Task: estimate the B3LYP-D4/C-PCM with no outer waters result for [Y(OH)(H2O)7]²⁺ dissolved in water (triangular dodecahedron, spin multiplicity 1).
Answer: bond length from Y to hydroxide 2.164 Å, shortest bond length from Y to water 2.419 Å and longest bond length from Y to water 2.470 Å